When Zr2MoAg (P4/mmm, tetragonal) is calculated with DFT (r2SCAN), the Zr–Mo nearest-neighbor distance is 2.86 Å and the Zr–Ag nearest-neighbor distance is 3.02 Å.
When HfTi3Ni2 (Cmcm) is calculated with DFT (r2SCAN), the Ti spin moment magnitude (with SOC) is 0.43 Bohr magnetons and the net spin magnetisation including spin-orbit coupling is 0.57 μB per formula unit.
We ran DFT (r2SCAN) on Ag3ScF7 (Cm) and found that its electric field gradient V_zz at Sc is 1.25 ×10²¹ V/m², its asymmetry parameter of the electric field gradient at Sc is 0.60, its absolute value of the nuclear quadrupole coupling constant of scandium is 6.62 MHz and its highest ν_NQR(Sc) is 1.37 MHz.
We ran r²SCAN+U on AgFeV2O7 (P-1, triclinic) and found that its hole effective mass at 32° from the normal to the ab plane is 2.2 m_0, its hole effective mass at 43 degrees from the crystallographic c direction is 4.6 m_0 and its hole effective mass m_h* at 32° from [100] is 16 m_0.
We ran DFT (r2SCAN) on half-Heusler HoPdBi and found that its Ho–Pd nearest-neighbor distance is 2.88 Å and its Pd–Bi nearest-neighbor distance is 2.88 Å.
We ran DFT (r2SCAN) on HfPd7Ge2 (I4/mmm, tetragonal) (remark: metallic, and in good metals electrons carry most of the heat) and found that its bulk modulus divided by modulus of rigidity is 2.74, its longitudinal wave velocity is 4.78 km s⁻¹, its shear wave velocity is 2.37 km s⁻¹, its average sound velocity is 2.66 km s⁻¹, its Debye temperature θ_D is 313 K and its minimum lattice thermal conductivity κ_min is 0.83 W m-1 K-1.
We ran DFT (r2SCAN) on RhUS3 (Pnma, orthorhombic) and found that its (ρλ)_max (worst transport axis) is 197 ×10⁻¹⁶ Ω m².
When CsGaSnS4 (P21/m) is calculated with r²SCAN+rVV10 shifted to the HSE06 gap, the direct-transition absorption onset at α = 1 × 10⁴ cm⁻¹ is 3.13 eV, the theoretical onset energy in excess of the band gap E_g is 0.21 eV, the direct-transition absorption onset at α = 10 × 10⁴ cm⁻¹ is 4.32 eV, the direct optical absorption coefficient α at λ = 589 nm is 0.00 per μm and the maximum theoretical PV efficiency for a 0.5-micrometer-thick absorber (direct absorption only) is 3.6 %.
We ran DFT (r2SCAN) on K2PdO3 (P63/mcm) and found that its electric field gradient V_zz at K is 1.68 ×10²¹ V/m², its asymmetry parameter of the electric field gradient at K is 0.00, its absolute value of the nuclear quadrupole coupling constant of potassium is 2.45 MHz, its highest ν_NQR(K) is 1.22 MHz, its electric field gradient V_zz at O is -14.5 ×10²¹ V/m² and its asymmetry parameter of the electric field gradient at O is 0.22.
We ran DFT (r2SCAN) on Ta2V (Cmcm, orthorhombic) and found that its CIE L* is 83, its CIELAB red-green coordinate a* is -2, its b* value is 0.00 and its CIE 1976 a,b chroma is 2.
When HoPtAl (Pnma, orthorhombic) is calculated with DFT (r2SCAN), the C11 is 174 GPa, the C12 is 91.9 GPa, the C13 is 98.1 GPa, the C22 is 198 GPa, the C23 is 98.9 GPa and the C33 is 181 GPa.
When the 193Ir Mössbauer spectrum of AgBi2IrO6 (R3, rhombohedral) is calculated with DFT (r2SCAN), the δ(Ir) relative to metallic Ir is -0.75 mm/s.
We ran DFT (r2SCAN) on LaYPdPt (Amm2, orthorhombic) and found that its reflection dip wavelength λ_dip is 720 nm and its dip reflectivity R_dip is 43 %.
When Sc8Zr2In (C2/m, monoclinic) is calculated with DFT (r2SCAN), the site-projected magnetic moment of Zr is -0.07 Bohr magnetons.
We ran DFT (r2SCAN) on MgZn17In (R3m, rhombohedral) and found that its electric field gradient V_zz at Mg is 0.57 ×10²¹ V/m², its asymmetry parameter of the electric field gradient at Mg is 0.00, its absolute value of the nuclear quadrupole coupling constant of magnesium is 2.77 MHz, its highest ν_NQR(Mg) is 0.830 MHz, its electric field gradient V_zz at In is 6.21 ×10²¹ V/m² and its asymmetry parameter of the electric field gradient at In is 0.00.
We ran DFT (r2SCAN) on CuV(PO4)2 (P21/m, monoclinic) and found that its C11 is 102 GPa, its C12 is 0.8 GPa, its C13 is 36.8 GPa, its C22 is 185 GPa, its C23 is -8.6 GPa and its C33 is 136 GPa.